Crystal	Space group	Theory	Result
SrGe2O3S2	P2_1/c	r²SCAN	S 3p orbital occupancy per atom 4.8; occupied S 3p band center relative to the valence band maximum -1.39 eV
Na2Al2Se3	C2/m	r²SCAN	Al 3p orbital occupancy per atom 1.8; Se 4p orbital occupancy per atom 4.9; occupied Se 4p band center relative to the valence band maximum -2.79 eV
Y2HfO5	Pnma	r²SCAN	Y 4d orbital occupancy per atom 1.1; occupied Y 4d band center relative to the valence band maximum -2.11 eV; Hf 5d orbital occupancy per atom 1.8; occupied Hf 5d band center relative to the valence band maximum -2.91 eV; O 2p orbital occupancy per atom 4.9; occupied O 2p band center relative to the valence band maximum -1.67 eV
MgTaOsAl	F-43m	r²SCAN	Ta 5d orbital occupancy per atom 4.3; occupied Ta 5d band center relative to the valence band maximum -2.37 eV; Os 5d orbital occupancy per atom 7.2; occupied Os 5d band center relative to the valence band maximum -2.64 eV; Al 3p orbital occupancy per atom 2.8; occupied Al 3p band center relative to the valence band maximum -3.24 eV